r2SCAN+rVV10 gives Be and Ge co-doped wurtzite AlN (16.7% and 16.7% of cation sites, respectively) (stress-free, one quasi-random Al32Be8Ge8N48 cell, lowest unconstrained path found for polarization reversal in 48 formula units) a cell volume per cation at the saddle point of 20.48 Å³, a c/a ratio at the transition state of 1.626 and a computed band gap Eg (at the transition state) of 3.13 eV.
r2SCAN+rVV10 predicts that Zn and Zr co-doped wurtzite AlN (16.7% and 16.7% of cation sites, respectively) ((0001) film at 0% biaxial strain, one quasi-random Al32Zn8Zr8N48 cell, uniform polarization reversal through the layered hexagonal structure) has a cell volume per cation at the saddle point of 20.85 Å³, a c/a ratio at the transition state of 1.442 and a computed band gap Eg (at the transition state) of 1.07 eV.
r2SCAN+rVV10 gives Sc/H co-substituted polar orthorhombic HfO2, Sc at 6.25% of the cation sublattice and H at 3.12% of the anion sublattice (stress-free, one quasi-random Hf30Sc2O62H2 cell) a volume/cation of 33.05 Å³ and an average anion off-centering along the polar direction, relative to the fluorite sites of 0.281 Å.
r2SCAN+rVV10 gives Y/H co-substituted polar orthorhombic Hf0.5Zr0.5O2, Y at 6.25% of the cation sublattice and H at 3.12% of the anion sublattice (stress-free, one quasi-random Hf15Zr15Y2O62H2 cell, uniform polarization reversal with the polar and spacer layers swapping roles) (remark: the band's highest image may be no saddle; another path to the same state is lower) a cell volume per cation at the saddle point of 36.58 Å³ and a computed band gap Eg (at the transition state) of 4.89 eV.
r2SCAN+rVV10 gives antipolar orthorhombic Pbca ZrO2 with a gallium cation fraction of 6.25% and a compensating oxygen-vacancy concentration of 1.56% of O sites (clamped to the polar phase's (111) plane at +2% biaxial strain, in its own lowest orientation, one quasi-random Zr30Ga2O63 cell) a volume/cation of 34.22 Å³ and a (σxx + σyy)/2 with z along the plane normal, tensile positive of 6.5 GPa.
r2SCAN+rVV10 predicts that polar orthorhombic (Pca21) Hf0.5Zr0.5O2 ((101) film at -3% biaxial strain, one quasi-random Hf16Zr16O64 cell, lowest unconstrained path found for polarization reversal in 32 formula units) has a cell volume per cation at the saddle point of 33.15 Å³ and a computed band gap Eg (at the transition state) of 4.64 eV.
r2SCAN+rVV10 predicts that Zn and Ti co-doped wurtzite AlN (16.7% and 16.7% of cation sites, respectively) ((0001) film at -1% biaxial strain, one quasi-random Al32Zn8Ti8N48 cell, lowest unconstrained path found for polarization reversal in 48 formula units) has a cell volume per cation at the saddle point of 21.76 Å³, a c/a ratio at the transition state of 1.636 and a computed band gap Eg (at the transition state) of 1.21 eV.
r2SCAN+rVV10 predicts that tin-doped ZrO2 in the polar Pca2_1 phase, Sn on 6.25% of cation sites ((111) film at -2% biaxial strain, one quasi-random Zr30Sn2O64 cell, uniform polarization reversal with the polar and spacer layers swapping roles) has a cell volume per cation at the saddle point of 33.55 Å³ and a computed band gap Eg (at the transition state) of 4.36 eV.
r2SCAN+rVV10 predicts that C-doped Pca2₁ ZrO2 with C substituting on 1.56% of the anion sublattice and compensating O vacancies on 1.56% of O sites (stress-free, Zr32CO62 cell, lowest unconstrained path found for polarization reversal in 32 formula units) has a cell volume per cation at the saddle point of 33.96 Å³ and a computed band gap Eg (at the transition state) of 3.14 eV.
r2SCAN+rVV10 gives polar orthorhombic (Pca21) Hf0.75Zr0.25O2 with Sr on 6.25% of the cation sites and compensating vacancies on 3.12% of the O sites (stress-free, one quasi-random Hf23Zr7Sr2O62 cell, lowest unconstrained path found for polarization reversal in 32 formula units) a cell volume per cation at the saddle point of 33.46 Å³ and a computed band gap Eg (at the transition state) of 4.28 eV.